Calculations on Al diffusing interstitially in TiSi$_2$ (titanium silicide) [Cmcm] (lattice constants a < c < b) with optB86b-vdW on r2SCAN geometries (remark: not checked against measurements) yield a migration barrier within the (010) plane of 1.12 eV, an E$_m$ (3D) of 1.88 eV and a solution energy at the highest saddle point, relative to bulk Al of 5.24 eV. Calculations on diffusion of the pair of substitutional B and a vacancy on Si sites along the coincidence interface of tetragonal MoSi2(110) with Ta-terminated WC-type TaN(0001) (matched at 4:9 surface cells, rotated by 0.1°, TaN strained by 2.8% and 2.5%) with r2SCAN (remark: this method missed its lab check; an idealized interface) yield an energy barrier to migration along [-111] of 2.63 eV, an in-plane hopping barrier perpendicular to [-111] of 2.63 eV, a lowest activation energy for migration along the boundary minus that in the bulk of 2.02 eV and a migration barrier in the easiest direction minus the bulk's, plus the segregation energy of -0.61 eV. Calculations on Ag diffusing interstitially in monoclinic ZrO$_2$ (path: the lowest for long-range travel, charge +2) with PBEsol (remark: not checked against measurements) yield a migration energy barrier of 2.60 eV. With optB86b-vdW on r2SCAN geometries, we obtain for Mn diffusing by the vacancy mechanism in intermetallic RhAl [Pm-3m] (substituting for Rh, as a complex with a vacant Rh site) (remark: not checked against measurements; an upper bound; activation energies built on it missed their lab check) an E$_m$ (3D) of 3.16 eV and a peak energy of the highest impurity–vacancy exchange step, measured from the most strongly bound impurity–vacancy pair of 3.09 eV.